Calculated properties

Calculations on K2Cd(CO3)2 [R-3m] with r²SCAN yield a Vzz(K) of 2.23 ×10²¹ V/m², an electric field gradient asymmetry η at the potassium nucleus of 0.00, a magnitude of e²qQ/h at the K site of 3.25 MHz, a max. NQR freq. (K) of 1.63 MHz, a Vzz(Cd) of 0.69 ×10²¹ V/m² and an electric field gradient asymmetry η at the cadmium nucleus of 0.00.